hybrid DFT (HSE06) gives an O vacancy near the interface of amorphous Y2O3 on amorphous SiO2 (2.7 Å into the amorphous Y2O3 from interface 1, at a site bonded to 4 Y) (remark: one site in one model) a total spin magnetisation in charge state -1 of 1 μ_B, a minimum yttrium–yttrium separation across the vacancy in the -1 charge state of 3.60 Å and a maximum Hirshfeld spin moment on a single atom (Y), charge state -1 of 0.22 μ_B. hybrid DFT (HSE06) predicts that C_O+H near the a-SiO2/a-InGaZnO4 interface (model 2) (3.7 angstroms inside the InGaZnO4 (amorphous) from interface 1) (remark: one site in one model) has a total spin magnetisation in charge state +3 of 0.00 μ_B. hybrid DFT (HSE06) predicts that interstitially incorporated H close to where the Al2O3 film meets the 4H-SiC(0001) substrate (interface 2, 4H-SiC(000-1) (C face) against a-Al2O3, site 3.8 Å into the Al2O3, nearest neighbours 2 O for charge +1 and 1 O for charge -1) (remark: one site in one model; involves a charge that breaks a bond of the interface's own; the H stays a proton, with its electrons on the stack's own atoms) has a total spin magnetisation in charge state -1 of 0.00 μ_B, a minimum bond length at the H atom (H–O bond), charge state -1 of 0.988 Å and a q_IAO(H), charge state -1 of 0.38 e. hybrid DFT (HSE06) gives a C vacancy with added 4 H near the interface of nitrided SiO2 on the polar faces of 4H-SiC (3.8 Å into the 4H-SiC from interface 1, the Si face, (0001), of 4H-SiC against nitrided SiO2) (remark: one site in one model) a total spin magnetisation in charge state +2 of 0.00 μ_B. hybrid DFT (HSE06) gives substitutional Fe on an Ga site with added H near the amorphous HfO2/amorphous InGaZnO4 interface (2.9 angstroms inside the InGaZnO4 (amorphous) from interface 1) (remark: one site in one model) a total spin magnetisation in charge state 0 of 4 μ_B and a maximum Hirshfeld spin moment on a single atom (Fe), charge state 0 of 3.64 μ_B. hybrid DFT (HSE06) gives an O vacancy near the interface of ZrO2/SiO2 on the Si(001) substrate (second SiO2/ZrO2 interface (3), 0.4 Å into the amorphous SiO2, mixed site with 1 Si and 2 Zr bonds) (remark: one site in one model) a total spin magnetisation in charge state +1 of 1 μ_B, a minimum cross-vacancy Si-Zr distance, q = +1 of 3.74 Å and a maximum Hirshfeld spin moment on a single atom (Zr), charge state +1 of 0.47 μ_B. hybrid DFT (HSE06) gives O-vacancy defect near the interface between SiO2 and GaN(1-100) (within a-SiO2, 4.5 Å beyond interface 1, first shell of 2 Si) (remark: one site in one model) a total spin magnetisation in charge state 0 of 0.00 μ_B and a minimum silicon–silicon separation across the vacancy in the 0 charge state of 2.38 Å. hybrid DFT (HSE06) gives a near-interface V_Si at SiO2/relaxed Si0.5Ge0.5(001) (z = 4.9 Å into Si0.5Ge0.5, with z = 0 at interface 2, site surrounded by 2 Ge and 2 Si nearest neighbours) (remark: one site in one model) a total spin magnetisation in charge state 0 of 0.00 μ_B and a minimum silicon–silicon separation across the vacancy in the 0 charge state of 2.78 Å. hybrid DFT (HSE06) predicts that a near-interface hydrogen interstitial in SiO2/Si(001) model 2 (7.0 Å deep in the Si from interface 2, bonds to 2 Si at charge +1 vs. 1 Si at charge -1) (remark: one site in one model) has a total spin magnetisation in charge state 0 of 1 μ_B, a minimum bond length at the H atom (H–Si bond), charge state 0 of 1.616 Å, a q_IAO(H), charge state 0 of -0.10 e and a maximum Hirshfeld spin moment on a single atom (Si), charge state 0 of 0.23 μ_B. hybrid DFT (HSE06) gives an N dangling bond backed by two Si, with the N replaced by Se, near the interface of Si3N4 on polar GaN (interface 2 between GaN (N face, (000-1)) and amorphous Si3N4, 2.5 Å into the Si3N4) (remark: one site in one model) a total spin magnetisation in charge state +2 of 0.00 μ_B, a minimum bond length at the Se atom (Se–N bond), charge state +2 of 1.955 Å and a q_IAO(Se), charge state +2 of 0.14 e. hybrid DFT (HSE06) gives interstitial H near the interface of Hf0.5Zr0.5O2/SiO2 on Si(001) (1.7 Å into the amorphous SiO2 from interface 2, the first interface of SiO2 with Hf0.5Zr0.5O2, bonded to 1 O at charge +1, bonded to 2 Hf at charge -1) (remark: one site in one model; its depth differs with its charge) a total spin magnetisation in charge state -1 of 0.00 μ_B, a minimum bond length at the H atom (H–Hf bond), charge state -1 of 1.995 Å and a q_IAO(H), charge state -1 of -0.34 e. hybrid DFT (HSE06) predicts that gallium on the aluminum site near the interface of a-Al2O3 on a-InGaZnO4 (within a-Al2O3, 0.4 Å beyond interface 2, first shell of 4 O) (remark: one site in one model) has a total spin magnetisation in charge state 0 of 0.00 μ_B, a minimum bond length at the Ga atom (Ga–O bond), charge state 0 of 1.795 Å and a q_IAO(Ga), charge state 0 of 1.13 e. hybrid DFT (HSE06) predicts that O vacancy in the vicinity of the a-HfO2/a-La2O3 interface (within a-La2O3, 5.7 Å beyond interface 1, first shell of 4 La) (remark: one site in one model) has a total spin magnetisation in charge state 0 of 0.00 μ_B, a minimum lanthanum–lanthanum separation across the vacancy in the 0 charge state of 3.67 Å and a maximum Hirshfeld spin moment on a single atom (La), charge state 0 of -0.13 μ_B. hybrid DFT (HSE06) gives a vacancy on the Ga site near the interface of HfO2 and GaN (0001) (interface 2: N-polar GaN(000-1) against HfO2, site 1.6 Å into GaN with 4 N neighbours) (remark: one site in one model) a total spin magnetisation in charge state -2 of 1 μ_B, a minimum nitrogen–nitrogen separation across the vacancy in the -2 charge state of 2.99 Å and a maximum Hirshfeld spin moment on a single atom (N), charge state -2 of 0.67 μ_B.